Mn<sub>4</sub>CoIrSi<sub>2</sub> [P-4m2, #115] / r2SCAN / shortest Co–Si distance: 2.43 angstrom / shortest Mn–Si distance: 2.43 angstrom / first-neighbor distance r(Mn–Mn): 2.44 angstrom / shortest Mn–Ir distance: 2.56 angstrom
NiRuRh [C2/m, #12] / r2SCAN / first-neighbor distance r(Ru–Ru): 2.56 angstrom / shortest Ni–Ru distance: 2.58 angstrom / first-neighbor distance r(Rh–Rh): 2.60 angstrom
UZr<sub>4</sub>N<sub>5</sub> [I4/m, #87] / r2SCAN / shortest Zr–N distance: 2.28 angstrom / shortest U–N distance: 2.30 angstrom
C16H14N2O3S [P-1] / r2SCAN+rVV10 / shortest H–N distance: 1.01 angstrom / shortest C–H distance: 1.08 angstrom / shortest C–N distance: 1.33 angstrom / first-neighbor distance r(C–C): 1.36 angstrom / shortest C–O distance: 1.40 angstrom / shortest O–S distance: 1.43 angstrom
MoSn<sub>2</sub> [P6<sub>2</sub>22, #180] / r2SCAN / first-neighbor distance r(Mo–Mo): 2.76 angstrom / shortest Mo–Sn distance: 2.86 angstrom
YZn<sub>2</sub>Ga<sub>3</sub> [P-1, #2] / r2SCAN / shortest Zn–Ga distance: 2.42 angstrom / shortest Y–Ga distance: 3.04 angstrom
Na2SrGeI6 [R3] / r2SCAN+rVV10 / shortest Ge–I distance: 3.02 angstrom / shortest Na–I distance: 3.10 angstrom / shortest Sr–I distance: 3.24 angstrom
Tl<sub>2</sub>CrV<sub>2</sub>Se<sub>6</sub> [C2/m, #12] / r2SCAN / shortest V–Se distance: 2.50 angstrom / shortest Cr–Se distance: 2.51 angstrom / shortest Tl–Se distance: 3.20 angstrom
La<sub>3</sub>Ga<sub>2</sub>Ge<sub>3</sub> [Cmcm, #63] / r2SCAN / shortest Ga–Ge distance: 2.66 angstrom / first-neighbor distance r(Ge–Ge): 2.66 angstrom / shortest La–Ga distance: 3.06 angstrom / shortest La–Ge distance: 3.15 angstrom
Sc<sub>2</sub>Pd [P-62m, #189] / r2SCAN / shortest Sc–Pd distance: 2.58 angstrom
BiMgGaS4 [Imma] / r2SCAN / shortest Ga–S distance: 2.31 angstrom / shortest Mg–S distance: 2.63 angstrom / shortest Bi–S distance: 2.78 angstrom
PbIrBr<sub>6</sub> [C2/m, #12] / r2SCAN+rVV10 / shortest Ir–Br distance: 2.47 angstrom / shortest Pb–Br distance: 2.96 angstrom